DFT results

monoclinic Bi2O2S (C2/c, #15) was studied in r2SCAN shifted to the HSE06 gap + SOC, where its refractive index at long wavelengths equals 2.93, its electronic permittivity equals 8.60, its refractive index at 589 nm equals 3.64, its birefringence at long wavelengths equals 0.450, its birefringence at 589 nm equals 1.073 and its onset of direct absorption at 1 per μm equals 1.92 eV.
C6H12N2O6P2Zn2 (P21/c) was studied in r2SCAN+rVV10, where its electron density of states mass equals 3.8 m_e, its effective density of conduction states at 300 K equals 1.9e+20 per cm³, its distance to the next conduction band equals 0.00 eV, its hole mass equals 15 m_e, its hole density of states mass equals 24 m_e and its effective density of valence states at 300 K equals 2.9e+21 per cm³.
Within HSE06 hybrid DFT, monoclinic Na8Cu5O10 (Cm, #8) is found to have a computed band gap of 1.77 eV.
rhombohedral ScAg6Zn8 (R-3, #148) was studied in r2SCAN meta-GGA, where its colour CIELAB (L*) equals 88, its colour CIELAB (a*) equals 1, its colour CIELAB (b*) equals 1 and its colour CIELAB (C*) equals 1.
monoclinic Sr2VWO6 (C2/m, #12) was studied in r2SCAN+U, where its gap slope with pressure equals 2.5 meV/GPa, its computed gap slope with log volume equals -0.43 eV, its computed least direct gap slope with log volume equals -0.76 eV, its log moment slope with log volume equals 0.34 and its hydrostatic bulk modulus equals 173 GPa.
Within r2SCAN shifted to the HSE06 gap, Kurrol's salt (NaPO3) (P2_1/c, #14) is found to have an onset of direct absorption at 1 per μm of 7.88 eV, a computed onset above band gap of 0.59 eV, an onset of direct absorption at 10 per μm of 9.03 eV, a direct absorption at 589 nm of 0.00 per μm and an efficiency of an ideal solar cell 0.5 μm thick by direct absorption of 0.0 %.
Tl3CdPu2S6 (C2/m) was studied in HSE06 hybrid DFT, where its computed band gap equals 0.42 eV.
Within r2SCAN meta-GGA, rhombohedral Ta3Sb(PO4)6 (R3, #146) is found to have a bulk modulus of 56 GPa.
Within r2SCAN meta-GGA, rhombohedral Rb2CePd3F12 (R-3m, #166) is found to have an electron mass (in the ab plane) of 15 m_e.
Within r2SCAN+rVV10, Rb4NaPa3Te8 (R-3m) is found to have a mean Bader charge (Rb) of 0.78 e, a mean Bader charge (Na) of 0.85 e, a mean Bader charge (Pa) of 1.89 e and a mean Bader charge (Te) of -1.20 e.
Within r2SCAN meta-GGA, hexagonal Sr2Pd3In (P6_3/mmc, #194) is found to have a volume of 21.9 Å³/atom.
orthorhombic Y4RuTe3 (Cmmm, #65) was studied in r2SCAN+rVV10, where its states at Fermi level with spin-orbit coupling equals 0.62 per eV per atom.
Within r2SCAN+U, Ba3Fe2PtO9 (P-3m1) is found to have a mean Bader basin volume (Ba) of 20.8 Å³, a mean Bader basin volume (Fe) of 7.7 Å³, a mean Bader basin volume (Pt) of 11.1 Å³ and a mean Bader basin volume (O) of 12.1 Å³.
Y2RuCu (P4/mmm) was studied in r2SCAN meta-GGA, where its mean Bader basin volume (Y) equals 15.5 Å³, its mean Bader basin volume (Ru) equals 26.4 Å³ and its mean Bader basin volume (Cu) equals 23.7 Å³.
Within r2SCAN meta-GGA, monoclinic HfTi2Ni3PdAs4 (Pm, #6) is found to have a resistivity times mean free path along worst axis of 183 ×10⁻¹⁶ Ω m².
Within r2SCAN meta-GGA, monoclinic AgPdTi2F11 (C2/m, #12) is found to have a mean field temperature of 24 K, a Curie Weiss temperature of -22 K, a magnon bandwidth of 6.2 meV, a fastest magnon speed of 6.2 km/s and a slowest magnon speed of 0.28 km/s.